DFT results

According to rev-vdW-DF2, Br substituting for Te (next to 6 Ge) in Sc2Ge2Te5 (P-3m1) (1 in 20) (remark: doubtful) has a net spin moment of the cell of 0.266 μB and a largest spin moment on one atom of 0.012 μB.

According to GGA-PBE, a Ti_{In} center in alpha-CuInSe2 (25% Ti) has a net spin moment of the cell of 0.958 μB and a largest spin moment on one atom of 0.767 μB.

According to r2SCAN meta-GGA, a neutral Ga vacancy (next to 3 P and 1 Sb) in Ga4P2AsSb (R3m) (32-atom cell) (remark: doubtful: the moment doesn't fit the electron count, so bands are partly filled on this k-mesh) has a net spin moment of the cell of 0.704 μB and a largest spin moment on one atom of 0.085 μB.

At the GGA-PBE level, a V_{N}[0] center (next to 3 Si) in Ge1 N8 Si5 (#82) (28-atom cell) shows a net spin moment of the cell of 1 μB and a largest spin moment on one atom of 0.179 μB.

According to HSEsol, a neutral Si vacancy (next to 1 Ge and 3 Si) in GeSi2 (P-3m1) (24-atom cell) (remark: doubtful) has a net spin moment of the cell of 0.500 μB and a largest spin moment on one atom of 0.128 μB.

According to PW91, F substituting for O (site 2 of 3) in theta-Al2O3 (C2/m) (5.56% F) has a net spin moment of the cell of 1 μB and a largest spin moment on one atom of 0.271 μB.

At the GGA-PBE level, a V_{Zn}[0] center in Cd1 Mg2 O4 Zn1 (#99) (32-atom cell) (remark: doubtful: the moment doesn't fit the electron count, so bands are partly filled on this k-mesh) shows a net spin moment of the cell of 0.668 μB and a largest spin moment on one atom of 0.164 μB.

According to PBE+D3(BJ), a V_{W}[0] center in Mo1 Se4 W1 (#187) (24-atom cell) (remark: doubtful: the moment doesn't fit the electron count, so bands are partly filled on this k-mesh) has a net spin moment of the cell of 0.750 μB and a largest spin moment on one atom of 0.097 μB.

At the optB88-vdW level, a V_{Mg}[0] center in Mg1 O2 Zn1 (#115) (32-atom cell) shows a net spin moment of the cell of 2 μB and a largest spin moment on one atom of 0.318 μB.

At the GGA-PBEsol level, a Sb_{Se} center in Cd3 Se2 Te1 (#36) (1 in 12) (remark: doubtful) shows a net spin moment of the cell of 0.500 μB and a largest spin moment on one atom of 0.085 μB.

At the GGA-PBEsol level, a neutral Li interstitial in cubic BaF2 (Fm-3m) (24-atom cell) shows a net spin moment of the cell of 1 μB and a largest spin moment on one atom of 0.077 μB.

At the GGA-PBEsol level, a neutral Bi vacancy (site 2 of 2) in a sheet of Bi2InSbTe6 (20-atom cell) (remark: doubtful: the moment doesn't fit the electron count, so bands are partly filled on this k-mesh) shows a net spin moment of the cell of 0.886 μB and a largest spin moment on one atom of 0.106 μB.

At the DFT-LDA level, a Zn_{Ni} center in calcite-type NiCO3 (1 in 8) shows a net spin moment of the cell of 2 μB and a largest spin moment on one atom of 1.511 μB.

At the PBEsol+D3(BJ) level, Sb substituting for Ge in GeSiN2O (P1) (1 in 7) shows a net spin moment of the cell of 1 μB and a largest spin moment on one atom of 0.218 μB.

According to GGA-PBE, a C_{N} center (next to 3 Al and 1 Ga) in Al1 Ga3 N2 P2 (#156) (1 in 8) (remark: doubtful) has a net spin moment of the cell of 0.000 μB and a largest spin moment on one atom of 0.000 μB.

At the PBE0 level, C substituting for N in BN (I-4m2) (under -2% of biaxial strain in the (001) plane, 1 in 16) (remark: doubtful) shows a net spin moment of the cell of 0.000 μB and a largest spin moment on one atom of 0.000 μB.

According to GGA-PBE, a Li_{Mg} center in Co1 Mg2 O4 (#227) (1 in 8) (remark: doubtful) has a net spin moment of the cell of 0.000 μB and a largest spin moment on one atom of 2.964 μB.

At the DFT-LDA level, a Fe_{Ga} center (site 4 of 5) in As6 Ga5 In1 (#8) (20% Fe) shows a net spin moment of the cell of 3.064 μB and a largest spin moment on one atom of 2.491 μB.

At the PBE+D4 level, a V_{As}[0] center (site 1 of 5) in Al8 As5 P3 (#8) (32-atom cell) (remark: doubtful) shows a net spin moment of the cell of 0.109 μB and a largest spin moment on one atom of 0.067 μB.

At the r2SCAN meta-GGA level, a Si_{B} center in calcite-type AlBO3 (1 in 8) shows a net spin moment of the cell of 1 μB.

According to r2SCAN meta-GGA, a Ga_{Pb} center in F2 Pb1 (#71) (under +1.6% of biaxial strain in the (110) plane, 1 in 8) (remark: doubtful) has a net spin moment of the cell of 1 μB.

According to GGA-PBE, a Br_{S} center (4-fold site) in Ag5 Cl2 P1 S4 (#38) (1 in 12) (remark: doubtful) has a net spin moment of the cell of 1 μB.

At the PW91 level, a Pt_{Cr} center in Cr1 O3 V1 (#155) (1 in 8) shows a net spin moment of the cell of 2.026 μB and a largest spin moment on one atom of 2.534 μB.

According to GGA-PBE, a V_{Ga}[0] center in C2 Ga1 Nb1 (#186) (32-atom cell) has a net spin moment of the cell of 1.062 μB and a largest spin moment on one atom of 0.118 μB.

According to PBEsol+D3(BJ), a V_{P}[0] center (site 3 of 7) in Al4 As1 Ga4 P7 (#156) (48-atom cell) (remark: doubtful) has a net spin moment of the cell of 0.250 μB and a largest spin moment on one atom of 0.047 μB.

At the r2SCAN meta-GGA level, P substituting for O (next to 2 Al) in YAlO3 (R3) (16.7% P) shows a net spin moment of the cell of 1 μB and a largest spin moment on one atom of 0.337 μB.

At the r2SCAN meta-GGA level, a Si_{As}[0] center in chalcopyrite MgSiAs2 (#122) (32-atom cell) shows a net spin moment of the cell of 1 μB and a largest spin moment on one atom of 0.202 μB.

At the r2SCAN+rVV10 level, an O_{N} center (site 2 of 2) in beta-Si3N4 (#176) (1 in 16) (remark: doubtful) shows a net spin moment of the cell of 0.107 μB and a largest spin moment on one atom of 0.011 μB.

According to GGA-PBE, a Sn_{Bi} center (site 1 of 3) in a sheet of Bi3 Sb1 Se3 Te3 (1 in 6) (remark: doubtful: the moment doesn't fit the electron count, so bands are partly filled on this k-mesh) has a net spin moment of the cell of 0.777 μB and a largest spin moment on one atom of 0.140 μB.

At the GGA-PBE level, a Ti_{Pt}[0] center (next to 1 Ge, 3 Si and 4 Ti) in Ge1 Pt2 Si1 Ti2 (#160) (24-atom cell) shows a net spin moment of the cell of 4 μB and a largest spin moment on one atom of 1.003 μB.

According to GGA-PBEsol, a V_{O}[0] center (site 3 of 4) in Ba1 O6 Sr1 Ti2 (#99) (30-atom cell) (remark: doubtful: the moment doesn't fit the electron count, so bands are partly filled on this k-mesh) has a net spin moment of the cell of 0.849 μB and a largest spin moment on one atom of 0.122 μB.

According to DFT-LDA, a V_{Ge}[0] center in Ge1 O4 Sn1 (#31) (24-atom cell) has a net spin moment of the cell of 3.946 μB and a largest spin moment on one atom of 0.592 μB.